First-principles data

## EuH2 in Pnma, (100) surface
DFT (r2SCAN) results
ionization potential: 2.92 eV